When Mg at the Ca position in BaSrCaFeO$_6$ (F$\bar{4}$3m) (1 in 4) is calculated with r²SCAN, the substitution energy is 0.75 eV.
We ran r²SCAN+SOC on K at the Sr position (16-fold site) in Sr$_5$Ga$_9$ (R$\bar{3}$m) (1 in 10) (remark: doubtful: it includes the strain energy of another functional's geometry) and found that its substitution energy is 1.20 eV.
We ran PET-MAD-S 1.6 (machine-learned potential) on S at the Te position in Sn$_3$Te (P4/mmm) (1 in 8) and found that its substitution energy is -0.27 eV.
We ran GGA-PBEsol on Au at the Cu position in Ti$_4$CuGaN$_2$ (P$\bar{6}$m2) (1 in 4) and found that its substitution energy is -1.10 eV.